Simulation summary

Within transition-state theory on r2SCAN on r2SCAN+rVV10 geometries, one Xe atom in Si22C22O33H66 supercell representing low-k OSG (SiCOH) with one terminal methyl per Si (remark: not checked against measurements; the glass is a bond-switching model; uncertain by an order of magnitude or more; a real film may be far more permeable; in some cells what the saddle joins is unconfirmed, or the barrier is only a lower bound for its path, or one of the path's saddles is unconfirmed, so the barrier may be too low, or a lower path may be missing, or the top is approximate, as no saddle converged) is found to have a log₁₀[P/(mol m⁻¹ s⁻¹ Pa⁻¹)] for the dilute gas at 25 °C, 5-cell median of -27.5, a log₁₀[P/(mol m⁻¹ s⁻¹ Pa⁻¹)] for the dilute gas at 200 °C, 5-cell median of -22.5 and a log₁₀[P/(mol m⁻¹ s⁻¹ Pa⁻¹)] for the dilute gas at 400 °C, 5-cell median of -19.9.
An interstitial As atom in tetragonal PbTiO3 in P4mm was studied in DD-RSH-CAM (remark: a lower state may be missing; this method missed its lab check), where its ε(+3/-1) − E_v equals 2.53 eV and its E_c − ε(+3/-1) equals 1.35 eV.
Within ωB97X-D3(BJ), gaseous MoO2HCl (name: chlorohydridodioxomolybdenum) is found to have a zero-point vibrational energy (ZPVE) of 0.415 eV, a lowest harmonic vibrational frequency of 187 1/cm and a max. harmonic vib. freq. of 2010 1/cm.
Within r2SCAN meta-GGA, a Zn atom (bonded to 4 O at 1.94 to 2.05 Å) in amorphous InGaZnO4 (a-InGaZnO4) (quenched, defect-free, sample ID 1) (remark: such values missed their lab check; a learned potential made the glass) is found to have a zinc-67 quadrupolar coupling C_Q of -17.5 MHz and an electric field gradient asymmetry parameter of 0.81.
LiIrAl2 in Fm-3m was studied in r2SCAN meta-GGA (remark: not checked against measurements), where its product of bulk resistivity and electron mean free path, ρ₀λ, for constant mean free path equals 8.45 ×10⁻¹⁶ Ω m².
Within DFT (PBEsol), a single Ru adatom on two layers of pseudomorphic Zn on Cu(111) (remark: the same calculation in r2SCAN+rVV10 missed its lab check on metal adatoms; the adatom is metastable, as it's lower once it enters or rearranges the surface; functionals disagree on its spin; the added element's arrangement is assumed) is found to have an atomic adsorption energy with respect to the isolated atom (negative means binding) of -4.560 eV.
Within LAK on r2SCAN geometries, an H atom (neighbours Zn at 1.69 Å (which has 3 O), Zn at 1.69 Å (3 O); nearest O at 2.68 and 2.79 Å) at an O vacancy holding one H (charge 0; as H on metal; the missing O was bonded to 2 Ga and 2 Zn; nearest metals Zn at 1.9 Å, Zn at 2.0 Å, Ga at 2.4 Å, Ga at 2.4 Å and Zn at 3.1 Å) in amorphous Ga-Zn-O with Ga:Zn = 1:1 (remark: a learned potential made the glass; this form is never the stable one in HSE06) is found to have a spin-up minus spin-down s-electron count in the atomic PAW sphere of 0.002 electrons.
Within harmonic transition-state theory on rev-vdW-DF2, the bond-breaking step that turns adsorbed AlBrCl3 into adsorbed AlBrCl2 plus chlorine adatom on Al/Sc-terminated Al3Sc(111) (remark: this method missed its lab check on barriers) is found to have a log10 k_f(200 °C) in s⁻¹ of 9.3, a log10 k_f(300 °C) in s⁻¹ of 9.8, a log10 k_f(400 °C) in s⁻¹ of 10.2 and a log10 of the reverse rate constant in s⁻¹ at 300 °C, per site at unit coverages of 3.1.